Formula & Symmetry & Case & Theory & Result \\
\hline
AuMgSr$_{2}$ & - & (110) slab, ≈8-Å-thick layer with the outermost Au substituted by Ag, indices in the ordered crystal's lattice basis & v2-sregTM & work function φ 2.71 eV \\
MgZr2Al & P4/mmm & - & r2SCAN+rVV10 & density of states within about 0.4 eV of the Fermi energy 0.716 states/eV per atom \\